We ran r²SCAN on Ni<sub>5</sub>Hf in Cmmm, #65 and found that its calculated density is 10.98 g/cm3, its average nearest-neighbor distance is 2.490 Å, its unit-cell edge length a is 3.644 Å, its b is 10.71 Å, its unit-cell parameter c is 3.655 Å and its average distance from the Ni site to its 12 nearest neighbors is 2.556 Å.